PBEsol gives a single Cu adatom on Mo(110) with Ni in a quarter of its top layer (remark: the same calculation in r2SCAN+rVV10 missed its lab check on metal adatoms; the added element's arrangement is assumed) an adsorption energy relative to the free atom (negative = bound) of -3.895 eV. PBEsol gives a single Ru adatom on one layer of pseudomorphic W on Ru(0001) (remark: the same calculation in r2SCAN+rVV10 missed its lab check on metal adatoms; the added element's arrangement is assumed) an adsorption energy relative to the free atom (negative = bound) of -7.518 eV. PBEsol gives a single adsorbed Cu atom on Cu(100) surface-alloyed with Co to 25% of the top layer (remark: the same calculation in r2SCAN+rVV10 missed its lab check on metal adatoms; the added element's arrangement is assumed) an adsorption energy relative to the free atom (negative = bound) of -3.490 eV. r2SCAN+rVV10 predicts that a single Mo adatom on W(110) with Ru in a quarter of its top layer (remark: this method missed its lab check on metal adatoms; the added element's arrangement is assumed) has an adsorption energy relative to the free atom (negative = bound) of -5.109 eV.